First-principles data

When a freestanding sheet of trigonal cobalt chloride [P-3m1] (thickness of 3 layers) is calculated with rev-vdW-DF2, the EA is 6.29 eV.
We ran DFT-PBEsol on a (110)-oriented monoclinic zirconium titanate surface [C2/m] (t_film = 3.7 Å) and found that its EA is 3.57 eV.
We ran TPSS on a (100)-oriented orthorhombic SnSiO4 surface [Pmn2_1] (t_film = 8.9 Å) and found that its EA is 5.68 eV.
When a (010)-oriented orthorhombic calcium fluoride surface [Pnma] (t_film = 5.5 Å) is calculated with vdW-DF-C09, the EA is 0.83 eV.
When a freestanding sheet of monoclinic MoSSe [Cm] (thickness of 2 layers) is calculated with HSE06@PBE (remark: doubtful), the EA is 3.48 eV.
We ran r2SCAN+rVV10 on a sheet of InTe [P63/mmc] (1 layer) and found that its EA is 3.74 eV.
When a (11-20)-oriented trigonal Hg3SeTe2 surface [P3m1] (t_film = 9.1 Å) is calculated with DFT-PBEsol, the EA is 4.44 eV.
As measured, ZrO2 (phase not stated) has an electron affinity of 2.5 eV. We ran r2SCAN+D3(BJ) on a (101)-oriented t-zirconia surface (t_film = 14.7 Å) and found that its EA is 2.89 eV.
We ran PBE+D3(BJ) on a freestanding sheet of monoclinic Hf4ZrSe10 [C2/m] (1-layer-thick film) and found that its EA is 5.00 eV.
In experiments on WO3 (P21/c), the electron affinity is 6.4 eV. We ran DFT (LDA) on a (100)-oriented tetragonal tungsten trioxide surface [P4/ncc] (t_film = 5.3 Å) and found that its EA is 5.86 eV.
When a (100)-oriented tetragonal SnGeO4 surface [P-42_1m] (t_film = 9.3 Å) is calculated with PBE+D3(BJ), the EA is 6.46 eV.
As measured, AlN (P63mc) has an electron affinity of 1.9 eV. When a (110)-oriented zinc-blende aluminum nitride surface (t_film = 4.6 Å) is calculated with DFT-PBEsol, the EA is 3.62 eV.